Computed values

Within optB88-vdW, Ag$_5$Sn (#10) is found to have a density of states within about 0.4 eV of the Fermi level of 0.295 states/eV per atom.

Within DFT (r2SCAN), HfGe (#225) is found to have a density of states within about 0.4 eV of the Fermi level of 0.228 states/eV per atom, a shear modulus (Hill average) of 56.70 GPa, a Young's modulus (Hill average) of 147.7 GPa, an elastic constant C11 of 279.9 GPa, an elastic constant C12 of 46.47 GPa and an elastic constant C44 of 33.36 GPa.

Within DFT (LDA), TaNi$_2$ (#139) is found to have a density of states within about 0.4 eV of the Fermi level of 0.494 states/eV per atom.

LiCa$_3$Ru$_2$Ga$_6$ (#160) was studied in hybrid DFT (HSE06), where its density of states within about 0.4 eV of the Fermi level equals 0.442 states/eV per atom and its energy of mixing from Ca2RuGa3 and Li2RuGa3 in the R-3m structure equals 13.23 meV/atom.

Within mTASK, Ru3RhSn8 (P422) (-1% biaxial strain in the (100) plane) is found to have a density of states within about 0.4 eV of the Fermi level of 0.484 states/eV per atom.

Within DFT (r2SCAN), MoVC (#122) is found to have a density of states within about 0.4 eV of the Fermi level of 0.694 states/eV per atom.

ordered Ag$_5$Si$_{0.5}$Ge$_{0.5}$ (#44) was studied in AM05, where its density of states within about 0.4 eV of the Fermi level equals 0.324 states/eV per atom.

Mo$_2$IrNi (#47) was studied in optPBE-vdW, where its density of states within about 0.4 eV of the Fermi level equals 0.818 states/eV per atom.

Within DFT-PBEsol, Rh$_2$PdAuNi$_4$Ge$_4$ (#107) is found to have a density of states within about 0.4 eV of the Fermi level of 0.311 states/eV per atom.

Within hybrid DFT (HSE06), V2MnRu2Ir (I4/mmm) (remark: not the ground state) is found to have a density of states within about 0.4 eV of the Fermi level of 0.343 states/eV per atom, a spin polarisation near the Fermi level of 74.18 % and a largest spin moment on one atom of 4.286 μB.

LiGeAs (R3m) was studied in DFT (r2SCAN), where its density of states within about 0.4 eV of the Fermi level equals 0.066 states/eV per atom and its highest zone-centre vibration of the computed cell equals 281.5 cm⁻¹.

Within HISS, rock salt niobium(IV) carbide is found to have a density of states within about 0.4 eV of the Fermi level of 0.261 states/eV per atom.